Calculated properties

molybdenum phosphide [P-6m2], Pd diffusion via vacancies, on P's site, paired with a vacancy of P
functional: optB86b-vdW on r2SCAN geometries
remark: the same calculation in r2SCAN missed its lab check
activation energy of diffusion at a fixed vacancy concentration: 1.67 eV

solid Co(phen)(acac)2, molecular crystal, space group Pbcn, 4 formula units per primitive cell
functional: rev-vdW-DF2
mean distance between bonded cobalt and oxygen atoms: 2.037 Å
mean distance between bonded cobalt and nitrogen atoms: 2.113 Å
shortest intermolecular oxygen–hydrogen contact distance: 2.42 Å
shortest intermolecular H···H distance: 2.15 Å
shortest intermolecular oxygen–carbon contact distance: 3.06 Å
shortest intermolecular cobalt–carbon contact distance: 4.19 Å

non-crystalline In-Zn oxide of metal composition In:Zn = 1:2, Zn atom (bonded to 4 O; 3.38 Å from the defect) at interstitial H (charge -1; as a hydroxyl; nearest metals Zn at 2.3 Å, Zn at 2.5 Å, In at 2.6 Å, In at 2.6 Å and In at 2.8 Å)
functional: r2SCAN
remark: such values missed their lab check; a learned potential made the glass; it may ionize in a larger cell; metals trap two of the electrons, and in HSE06 such forms are almost never as stable as charge +1; includes a lasting rearrangement of the glass
⁶⁷Zn quadrupole coupling constant (C_Q): -8.9 MHz
EFG asymmetry parameter η: 0.61

Al3N4Y [Cm], Rh replacing Y, an ordered alloy, with the pure elements as reservoirs
functional: HSE06
remark: a hybrid suits this metal reservoir poorly; not checked against measurements
ΔEf(q = -2) with the Fermi energy at the VBM: 10.27 eV

GeSe in non-crystalline form, reaction Ge-Ge + CH3OH → Ge-OCH3 + H-Ge of one molecule with one Ge-Ge bond, lowest found in a search over such bonds
functional: r2SCAN on r2SCAN+rVV10 geometries
remark: the same calculation in r2SCAN+rVV10 missed its lab check on reaction energies; a learned potential made the glass
energy of reaction from the separated gas molecule and glass, negative when energetically favored: 0.99 eV

Si52N56H16 model of Si-rich a-SiN:H with 13% hydrogen content, reaction Si-Si + HCl → Si-Cl + H-Si of one molecule with one Si-Si bond, at one 2.28 Å bond picked as typical, with the attacked Si bonded to 2 N and 2 Si, and the leaving Si to 2 N and 2 Si at angles of 86°, 102° and 119° to the bond
functional: PBE0-D3(BJ) on r2SCAN+rVV10 geometries
remark: the glass is a bond-switching model; the highest of 2 saddles; the attacked bond doesn't fully break
computed transition-state band gap at Γ: 3.15 eV

diamond(100)-(2×1), with one H on each dimer atom, band of the C-H stretch of CH bonded to three C (16 modes per cell), 1.0 nm² cell
functional: PBEsol
average bond length for the stretching mode: 1.106 Å

elementary step CH3C(CH2)NH2* + * → CH3C(CH)NH2* + H* on Pt(111)
functional: rev-vdW-DF2
remark: not checked against measurements
reaction energy E_rxn, non-interacting separate adsorbates: 0.16 eV

Si dangling bond (backed by three C) with Sb in place of the Si near the interface of nitrided SiO2 on the polar faces of 4H-SiC, 0.7 Å into the 4H-SiC from interface 1, the Si face, (0001), of 4H-SiC against nitrided SiO2
functional: HSE06
remark: one site in one model; this method missed its lab check
E(+1/0) − EV in terms of the 4H-SiC valence band edge: 0.02 eV

Si(111):F with one F on every top-layer Si atom, plus 5.2 adsorbed F per nm², reaction F(g) → F(surface), 1.15 nm² cell
functional: RPBE//r2SCAN+rVV10
remark: r2SCAN+rVV10 missed its lab check on metals; a rebuilt layer, which a real surface needn't reach
mean energy change of the reaction on going from zero to this coverage: -4.41 eV

diffusion of the pair of substitutional Mg and a vacancy on Si sites in bulk C11b MoSi2
functional: RPBE
remark: not checked against measurements
E_mig: 0.78 eV

AlGa3P4 [P-43m], Ni replacing Al, an ordered alloy
functional: r2SCAN
number of unpaired electrons in the 0 charge state: 3
number of unpaired electrons in the -1 charge state: 2
number of unpaired electrons in the -2 charge state: 1
local magnetic moment on the Ni atom in charge state 0, within its PAW sphere: 1.30 μB
local magnetic moment on the Ni atom in charge state -1, within its PAW sphere: 1.15 μB
local magnetic moment on the Ni atom in charge state -2, within its PAW sphere: 0.68 μB